First-principles data

| Compound | Space group | System | Method | Remark | Highest-frequency Γ mode without LO–TO splitting [1/cm] |
|---|---|---|---|---|---|
| CSi<sub>3</sub>Sn<sub>2</sub> | Imm2, #44 | under biaxial strain of +1.5% in the (100) plane | PET-OMAD-S (machine-learned potential) | without LO-TO splitting | 522 |
| BaGaSi<sub>2</sub>Zn | I-4m2, #119 | - | PET-MAD-S 1.6 (machine-learned potential) | without LO-TO splitting | 344 |